First-principles data

r²SCAN gives wz-GaN with a cation-site Yb concentration of 4.17% (σ = 0, monodomain, single SQS configuration, Ga46Yb2N48) (remark: not checked against measurements) an elastic constant C11 of 343 GPa, an elastic constant C12 of 131 GPa, an elastic constant C13 of 101 GPa, an elastic constant C33 of 368 GPa and an elastic constant C44 of 92 GPa.
LAK + Landauer transport gives C at the Σ9 (221)[1-10] symmetric tilt grain boundary in fcc Ir (interstitial solute, 4.51×10¹⁴ atoms/cm²) (remark: the same calculation in r2SCAN missed its lab check on pure metals' clean boundaries; may not be converged) a specific resistance added to the clean boundary's of 0.117 fΩ m², a specific resistance of 0.792 fΩ m², a mean electron reflection probability of 60.4 % and a Landauer conductance per area of 0.7624 ×10¹⁵ S/m².
r2SCAN+rVV10 predicts that perovskite CaTiO3 ((001) film clamped to the lattice of SrRuO3, space group Pmn21) (remark: not checked against measurements) has an effective coordination number of Ti of 5.4, a largest displacement of Ti from its ideal site of 0.17 Å and a largest displacement of O from its ideal site of 0.45 Å.
RPBE//rev-vdW-DF2 predicts that SiH2F* → SiHF* + H* on the Si-terminated C54-TiSi2(111) surface has an activation barrier from the adsorbed reactant of 0.19 eV.